formula & symmetry & functional & Weiss constant θ [K] \\
\hline
intermetallic HfZrCo & No. 46 & DFT (r2SCAN) & -56 \\
europium nickel vanadium oxide EuNi2V2O8 & No. 148 & r2SCAN+U & -10 \\
intermetallic Ti6InAl & No. 187 & DFT (r2SCAN) & -421 \\
intermetallic MnRu2 & No. 63 & DFT (r2SCAN) & -236 \\